{"compound": "Hf6InN", "space_group": "R-3", "method": "r²SCAN", "minimum anti-site pair energy [eV]": 1.48}
{"compound": "CdTl2O2", "space_group": "P-3m1", "system": "elements: metals", "method": "r²SCAN", "minimum anti-site pair energy [eV]": 1.73}
{"compound": "Mn2Co4AlSb", "space_group": "I41/amd", "system": "elements: metals", "method": "r²SCAN", "minimum anti-site pair energy [eV]": 0.07}
{"compound": "Al4Ca", "space_group": "I4/mmm", "system": "elements: metals", "method": "r²SCAN", "minimum anti-site pair energy [eV]": 2.79}
{"compound": "indium arsenide (InAs)", "space_group": "Pbam", "system": "elements: metals", "method": "r²SCAN", "minimum anti-site pair energy [eV]": 2.63}
{"compound": "A15 V3Si", "space_group": "Pm-3n", "system": "elements: metals", "method": "r²SCAN", "minimum anti-site pair energy [eV]": 1.49}
{"compound": "SnTe", "space_group": "P63/mmc", "method": "r2SCAN+rVV10", "minimum anti-site pair energy [eV]": 1.61}
{"compound": "TaCu2RbTe4", "space_group": "Ama2", "system": "elements: metals", "method": "r2SCAN+rVV10", "remark": "another defect is cheaper", "minimum anti-site pair energy [eV]": 2.34}